Calculated properties

Formula & Symmetry & Case & Theory & Result \\
\hline
monoclinic hafnium oxide & P2$_{1}$/c & As substitutional on O, 4e site, 3 Hf + 1 O neighbors, mean distance 2.19 Å & DD-RSH-CAM & nearest-neighbour As–O distance, charge state +7 1.73 Å; distance of the As atom from the lattice site, charge +7 2.59 Å \\
cubic strontium titanate & - & As substitutional on O & DD-RSH-CAM & nearest-neighbour As–O distance, charge state +7 1.66 Å; distance of the As atom from the lattice site, charge +7 1.17 Å; distance of the As atom from the lattice site, charge +5 1.97 Å \\